HSE06 predicts that HfFe5B2 [Immm] has a largest single-site spin moment (m_max) of 2.807 μB.
HISS gives the (111) surface of Tl2ReCl6 [Fm-3m] (film 16.9 angstroms in thickness) (remark: not the ground state) a largest single-site spin moment (m_max) of 2.180 μB.
HSE12s predicts that Li14MnCuO9 [P3] has a largest single-site spin moment (m_max) of 4.030 μB.
HSE06 gives neutral interstitial O in Rh9Co2Zn [P4/mmm] (48-atom supercell) a largest single-site spin moment (m_max) of 2.452 μB.
PBEsol+SOC predicts that the (110) surface of TaMnFeSn [F-43m] (film 6.4 angstroms in thickness) has a largest single-site spin moment (m_max) of 3.181 μB and a maximum absolute local orbital moment of 0.046 μB.
r²SCAN gives a (001) film of RbTiSe2 (about 8 Å thick (on the ordered crystal's own axes), with Te for the outermost Se) a largest single-site spin moment (m_max) of 0.967 μB.
vdW-DF2 gives the (010) surface of CuVO3 [Cm] (film 7.8 angstroms in thickness) a largest single-site spin moment (m_max) of 0.000 μB.
r²SCAN predicts that MgMnSTe [Pmc2_1] has a largest single-site spin moment (m_max) of 4.436 μB.
HSE06 predicts that the (010) surface of Rb2P2MnS6 [P2_1/c] (film 12.2 angstroms in thickness) has a largest single-site spin moment (m_max) of 4.583 μB.
PBEsol predicts that Pu4S3OF4 [I-42m] (remark: doubtful: the result may have an error that comes from the set-up or the analysis) has a largest single-site spin moment (m_max) of 4.438 μB.
revTPSS predicts that Sr2RuAlO6 [Fm-3m] (remark: not the ground state; doubtful: the moment doesn't fit the electron count, so bands are partly filled on this k-mesh) has a largest single-site spin moment (m_max) of 1.841 μB.
r²SCAN+rVV10 predicts that SrCrMn2F8 [Cmmm] (remark: not the ground state) has a largest single-site spin moment (m_max) of 4.418 μB.
HSEsol predicts that a Mo substitutional on Cr (site 1 of 2) in HfNb2Cr2N5 [R3m] (1 out of 8) has a largest single-site spin moment (m_max) of 2.527 μB.
HSE06 predicts that ScVAsPO8 [Cm] has a largest single-site spin moment (m_max) of 1.871 μB.
v2-sregTM predicts that a Fe substitutional on Cu in CuCr2Te4 [I4_1/amd] (1 out of 4) has a largest single-site spin moment (m_max) of 3.196 μB.
PBEsol+U+D3(BJ) predicts that the (100) surface of NaNpCO5 [Pmn2_1] (film 4.9 angstroms in thickness) has a largest single-site spin moment (m_max) of 1.478 μB.
PBEsol gives Pd substituting for Co (site 3 of 3) in Mn3Co4Pt [P-4m2] (1 in 16) (remark: doubtful) a largest single-site spin moment (m_max) of 2.862 μB.
r²SCAN+rVV10 predicts that LaNi2O4 [C2/c] has a largest single-site spin moment (m_max) of 0.489 μB.
LDA gives CoPtF6 [P-31c] a largest single-site spin moment (m_max) of 2.582 μB.
PBEsol predicts that As substituting for Te in Ra2TeF2 [I4/mmm] (1 in 5) (remark: doubtful: differences from other cells or methods may come from unequal k-meshes, smearings or other settings) has a largest single-site spin moment (m_max) of 0.272 μB.
HISS predicts that the (100) surface of bismuth manganese trioxide [Pnma] (film 5.6 angstroms in thickness) has a largest single-site spin moment (m_max) of 3.430 μB.
HSE06 predicts that the (11-20) surface of SrCoSeO6 [P312] (film 7.3 angstroms in thickness) has a largest single-site spin moment (m_max) of 2.034 μB.
HSE06 predicts that RbCrSe2 [P-3m1] has a largest single-site spin moment (m_max) of 3.209 μB.
HLE16 predicts that Rb2OsF2Cl4 [C2/m] has a largest single-site spin moment (m_max) of 1.673 μB.